First-principles data

an O vacancy near the interface of SiO2 on 4H-SiC(1-100) (4.4 Å into the amorphous SiO2 from interface 1, at a site bonded to 2 Si) was studied in TASK (remark: one site in one model; the same calculation in HSE06 missed its lab check), where its effective U for charge state +1 equals -1.35 eV.